crystal, space group, system, theory, result
SeSn2Te, -, "two-dimensional (2D) nanosheet, both in-plane lattice constants changed by -1.2%", HSE06, CBM depth below vacuum 3.4 eV
monoclinic Pt3Se4Te2, Cm, at a pressure of 4.5 GPa, HSE06+D3(BJ), calculated energy band gap 0.0 eV